{"compound": "SiBrCH3(a) → SiCH3(a) + Br(a) on the W(110) facet", "method": "optB88-vdW//rev-vdW-DF2", "remark": "not checked against measurements", "energy change of the surface reaction, each species adsorbed on its own [eV]": -4.02}
{"compound": "InN(10-10) surface without adsorbates", "system": "reaction C3H8(g) → CH(CH3)2* + H* (dissociative adsorption; CH(CH3)2 goes to the In atom and H to the N atom) at two bonded surface atoms (bare In and bare N), 1.61 nm² cell", "method": "rev-vdW-DF2//r2SCAN+rVV10", "remark": "not checked against measurements", "reactant adsorption energy (negative if bound) [eV]": -0.37, "energy change on going from the separated reactants to the product [eV]": -1.51}
{"compound": "monoclinic ZrO2", "space_group": "P21/c", "system": "Os on Zr's site, charge +3, spin 1/2, about C1 symmetry", "method": "DD-PBE0 on HSE06 geometries", "spin population summed over all O atoms [electrons]": 0.34, "spin population summed over all Os atoms [electrons]": 0.65, "spin population summed over all Zr atoms [electrons]": 0.01}
{"compound": "bare m-HfO2(-111) surface with HF added (3.1 per nm²)", "system": "recoil ejection of HfF from the surface, kick along the outward normal to the group HfF as a whole, which has 5 Hf-O bonds to the surface and whose Hf lies 2.23 Å below the highest atom, 1.31 nm² cell at 0 K, one trajectory after a recoil of 25.49 eV", "method": "r2SCAN molecular dynamics", "ΔE_pot(t = 10.3 fs) [eV]": 1.51, "ΔE_pot(t = 22.3 fs) [eV]": 3.85, "ΔE_pot(t = 32.8 fs) [eV]": 5.91, "ΔE_pot(t = 46.3 fs) [eV]": 9.30, "ΔE_pot(t = 61.3 fs) [eV]": 10.55, "ΔE_pot(t = 77.8 fs) [eV]": 11.70}
{"compound": "wurtzite GaN", "space_group": "P63mc", "system": "Sr on Ga's site, charge 0, spin 1/2, about Cs symmetry, nucleus: Ga with 4 N at 1.92 to 1.96 Å, 1.96 Å from the atom with the most spin, mean of 2 alike", "method": "HSE06", "e²qQ/h for ⁶⁹Ga [MHz]": 22.0, "nuclear quadrupole coupling asymmetry η": 0.50, "N↑ − N↓ in the atom's Voronoi cell [electrons]": -0.008, "Ns↑ − Ns↓ in the atom's PAW sphere [electrons]": -0.005, "p-orbital spin population in the atom's PAW sphere [electrons]": -0.012, "integrated d spin density inside the atomic PAW sphere [electrons]": 0.006}
{"compound": "amorphous indium gallium zinc oxide with an atomic ratio of In:Ga:Zn = 1:2:1", "system": "H atom (of a hydroxyl; nearest O at 1.016 and 1.58 Å; its O has Ga at 1.87 Å (which has 4 O), Ga at 1.89 Å (5 O)) at interstitial H (charge +1; as a hydroxyl; nearest metals Ga at 2.3 Å, Ga at 2.6 Å, In at 2.7 Å, Ga at 2.8 Å and In at 3.0 Å)", "method": "HSE06 on r2SCAN geometries", "remark": "such values missed their lab check, which had only other elements; a learned potential made the glass", "²H C_Q [MHz]": 0.159, "asymmetry parameter of the nuclear quadrupole interaction": 0.11}
{"compound": "reaction Ni(CH2CHCH2)(Cp)* → Ni(cyclo[CCHCHCHCH])(CH2CHCH2)* + H* on Ni/Si-terminated NiSi(111) precovered with 7.8 Ni per nm²", "system": "1.16 nm² cell", "method": "harmonic transition-state theory on rev-vdW-DF2", "remark": "this method missed its lab check on clean surfaces' barriers; an adsorbed state may be short-lived; may be too fast, as any rise to the separated fragments isn't counted", "decadic logarithm of the forward rate coefficient in s⁻¹ at 200 °C": 5.9, "decadic logarithm of the forward rate coefficient in s⁻¹ at 300 °C": 7.1, "decadic logarithm of the forward rate coefficient in s⁻¹ at 400 °C": 8.0}
{"compound": "dissociation of adsorbed Si3H8 into adsorbed SiH3SiH2 and SiH3 on the Si-terminated Mo3Si(110) surface precovered with 8.9 silicon atoms per nm²", "system": "1.35 nm² cell", "method": "RPBE//rev-vdW-DF2", "remark": "it binds differently on the clean surface", "ΔETS relative to the clean surface (gas-phase reference for both) [eV]": 1.76}
{"compound": "clean (0001) face of α-phase Al2O3", "system": "band of the rock of CH3 bonded to N (the 2nd highest in wavenumber of 4 such; one mode per cell) at the reacting site after the step SiMe2(NMe2)2 → SiMe2(NMe2)* + NMe2*, 1.4 nm² cell", "method": "PBEsol", "remark": "not checked against measurements; other bonds also changed, which the equation doesn't show; the product may have lower forms", "infrared intensity per cell for polarization perpendicular to the surface [km/mol]": 1.8}
{"compound": "H-terminated Si0.5Ge0.5(100)-(2×1) with one H per dimer atom", "system": "etch step (*GeH)(*Si)2SiH + Cl2(g) → (*Si)2SiHCl + *GeHCl (Cl2 breaking the Si-Ge dimer bond), at the Si that starts bonded to H at 1.49, Si at 2.35, Si at 2.36 and Ge at 2.46 Å, whose 2.46 Å bond breaks, 1.22 nm² cell", "method": "r2SCAN+rVV10", "remark": "one random arrangement of the alloy; so low a frequency is only rough", "ν_imag(TS) (lower bound) [cm⁻¹]": 134}
{"compound": "bare, distorted (100) surface of cubic TaN", "system": "surface Ta atom (bonded to 4 N, and to N of the adsorbate; 0.5 Å below the adsorbate-free surface's top heavy atom) beside intact adsorbed W(NtBu)2(NMe2)2, coverage 0.65 per nm²", "method": "r2SCAN ΔSCF on r2SCAN+rVV10 geometries", "remark": "its lab check passed, but had no case like this; the thin slab distorts; the surface is metastable, as it has a lower form; the slab is probably too thin, so it may be 0.4 eV off; its calibration, in a metal, may not carry over; at best metastable, as a reacted form is lower; a bond of the surface opens", "binding energy of the Ta 4f7/2 photoemission line (zero at the Fermi level, calibrated using one measured line) [eV]": 23.49}
{"compound": "SiO2 on the {0001} faces of 4H-SiC (structural model 4)", "system": "added F atom (bonded to 1 Si at 1.78 Å; 0.6 Å into the amorphous SiO2 from the interface at the Si face (0001) of 4H-SiC) at a regular C-C bond with added 2 F (charge -2; 0.2 Å into the amorphous SiO2 from the interface at the Si face (0001) of 4H-SiC) in a stack", "method": "HSE06 ΔSCF", "remark": "atoms' shifts narrowly missed their lab check; one small model of the interface; the passivant doesn't stay bonded at the defect", "F 1s CEBE (zero at EV of 4H-SiC, scale calibrated to one measured line) [eV]": 681.76}
{"compound": "germanium (100)-(2×1) with a single hydrogen on each dimer atom", "system": "etch step (*Ge)2GeI2 + I(g) → (*Ge)GeI3 + *Ge• (I• breaking the Ge-Ge back bond; once the site has reacted with 1 HI), 1.28 nm² cell", "method": "r2SCAN+rVV10", "remark": "this method missed its lab check on barriers; a structure isn't fully relaxed; its electronic state is in doubt; semilocal DFT tends to lower or remove radicals' barriers; the saddle may be that of another motion; without the halogen atom's spin-orbit coupling", "transition-state energy relative to the separated reactants [eV]": -0.62}
{"compound": "Mo2C", "space_group": "Pbcn", "system": "B trapped at a vacancy of C, B next to 6 Mo", "method": "r²SCAN", "closest B-Mo contact [Å]": 2.13, "B–vacancy distance (vacancy on the nearest ideal C site) [Å]": 0.01}
{"compound": "cubic ordered AlSb0.125As0.875", "space_group": "F-43m", "system": "rhodium incorporated on the aluminum sublattice, an ordered alloy, on the 16e site with 3 As + 1 Sb neighbours at a mean 2.49 Å", "method": "HSE06", "emission bandwidth at 300 K for hole capture by a center of charge -1 [eV]": 0.23}
{"compound": "GaAs(110) surface without adsorbates", "system": "reaction SiH4(g) → SiH3* + H* (dissociative adsorption; SiH3 goes to the As atom and H to the Ga atom) at two top atoms that face each other across a trough (bare Ga and bare As), 1.35 nm² cell", "method": "r2SCAN+rVV10", "TS distance between the Si and As atoms that become bonded [Å]": 2.45, "TS distance between the H and Ga atoms that become bonded [Å]": 1.64, "TS bond length of the Si–H bond that is cleaved [Å]": 2.02, "lower bound on the imaginary vibrational wavenumber of the transition state [cm⁻¹]": 125}
{"compound": "amorphous Si3N4 surface carrying 4.3 × 10¹⁴ NH2/cm² and 4.3 × 10¹⁴ NH/cm²", "system": "band of the Hf-Cl stretch of Cl bonded to Hf (mixed with the Hf-N stretch of NH2 bonded to Hf and Si; one mode per cell) at the reacting site after the step N-H* + HfCl4 → N-HfCl3* + HCl, 1.2 nm² cell", "method": "PBEsol", "remark": "such values missed their lab check in r2SCAN+rVV10; one small patch, and a learned potential made the glass; the product may have lower forms; less sure, as it couples to atoms that were held", "harmonic frequency [cm⁻¹]": 369}
{"compound": "rutile titanium dioxide", "space_group": "P4_2/mnm", "system": "nickel incorporated on the titanium sublattice, charge +2, spin 1, about Cs symmetry, nucleus: Ti with 6 O at 1.81 to 2.20 Å, 2.2 Å from the atom with the most spin", "method": "HSE06", "remark": "a lower, rearranged state exists; the ground state is unsure", "N↑ − N↓ in the atom's Voronoi cell [electrons]": -0.030, "Ns↑ − Ns↓ in the atom's PAW sphere [electrons]": -0.002, "p-orbital spin population in the atom's PAW sphere [electrons]": -0.005, "integrated d spin density inside the atomic PAW sphere [electrons]": -0.026}
{"compound": "Si(100)-(2×1), with one H on each dimer atom", "system": "loss peak (mostly the Si-H stretch of SiH bonded to three Si) in the infrared difference spectrum (after less before, reacting groups only, field normal to the surface, 20 cm-1 line width) of the step Si-H* + Ru(EtCp)(dmpd) → Si-Ru(EtCp)* + Hdmpd (dmpd = 2,4-dimethylpentadienyl), 1.2 nm² cell", "method": "r2SCAN+rVV10", "remark": "the product may have lower forms", "harmonic frequency [cm⁻¹]": 2164}
{"compound": "the aqueous cleavage of the Si-N bond of SiF3-N(SiH3)2 (a cluster model of silicon nitride) by acid hydrolysis with H3O⁺", "system": "2 further explicit waters, etchant at 1 mol/L, associative path", "method": "DLPNO-CCSD(T)/CBS//B3LYP-D4 plus ωB97M-V/SMD solvation", "remark": "this method missed its lab check; in ωB97M-V/SMD it lies below a neighboring minimum, so is no barrier from that side", "Gibbs energy ΔG of transition state 3 (hydrogen transfer step) with respect to infinitely separated reactants at 25 °C [kJ mol⁻¹]": 41.7}
{"compound": "bare RuO2(110)", "system": "ordered monolayer of the carboxylic acid C13H26O2 (R-COOH → RCOO* + H*, R = dodecyl, H* on a surface anion)", "method": "BEEF-vdW on rev-vdW-DF2 geometries", "remark": "this kind of calculation missed its lab check; r2SCAN+rVV10's magnetism here may be an artefact; at one density or more, not every molecule is bonded to the surface; at one density or more, protons moved, so the layer isn't quite the equation's product; at one density or more, without spin, though the layer may be magnetic", "SAM packing density with the lowest energy per adsorbate (2.55 vs 3.4 vs 5.1) [molecules/nm²]": 2.55}
{"compound": "Al(acac)I2* = AlI2* + acac* on NiAl(100) (Al-terminated)", "system": "acac: acetylacetonate", "method": "RPBE//rev-vdW-DF2", "remark": "a lower path, on which other bonds change too, may exist; only an estimate, as no saddle converged", "activation energy from the adsorbed reactant [eV]": 0.95, "apparent activation barrier, referenced to the gas-phase reactant [eV]": -0.76}
{"compound": "layered hexagonal AlN co-doped with 8.33 cat% Ca and 8.33 cat% Hf, held flat", "system": "clamped to the wurtzite phase's (0001) plane at +2% biaxial strain, one quasi-random Al40Ca4Hf4N48 cell", "method": "PBEsol", "remark": "not checked against measurements", "lattice constant a [Å]": 3.275, "unit-cell dimension along the c axis [Å]": 4.427}
{"compound": "C", "space_group": "P63/mmc", "system": "graphitic structure, in shear on (10-10) along [-12-10], other stresses relaxed", "method": "r2SCAN+rVV10", "remark": "past the first instability in r2SCAN+rVV10", "stored elastic energy under 21% shear deformation [meV/atom]": 528.4, "stored elastic energy under 24.5% shear deformation [meV/atom]": 707.0, "stored elastic energy under 25.4% shear deformation [meV/atom]": 754.0, "stored elastic energy under 26.2% shear deformation [meV/atom]": 801.7, "stored elastic energy under 28% shear deformation [meV/atom]": 901.5, "stored elastic energy under 31.5% shear deformation [meV/atom]": 1105.5}